DFT results

AgMg₂GaTe₄ in #121 by the study of doping limits (r2SCAN+rVV10, against HSE06's band edges) -> n-type doping limit below the conduction band minimum 0.76 eV, E_pin(p-type) − E_VBM 0.52 eV
stannite CZSiS by the study of doping limits (r2SCAN, against HSE06's band edges) -> n-type doping limit below the conduction band minimum 1.41 eV, E_pin(p-type) − E_VBM 0.20 eV
Tb2Sn2O7 in Fd-3m by the study of doping limits (r2SCAN, against HSE06's band edges) -> n-type doping limit below the conduction band minimum 0.30 eV, E_pin(p-type) − E_VBM 1.04 eV
Ac3Ag3Bi4 in I-43d by the study of doping limits (r2SCAN, against HSE06's band edges) -> n-type doping limit below the conduction band minimum 0.33 eV, E_pin(p-type) − E_VBM -0.32 eV